DFT results

Q: What does hybrid DFT (HSE06) give for NaTlHgF6 (space group P42nm)?
A: The calculated energy gap is 3.47 eV.

Q: What does DFT (r2SCAN) give for Pb2TmSbO6 (space group C2/c) (remark: 4f levels left out)?
A: The calculated energy gap is 3.29 eV.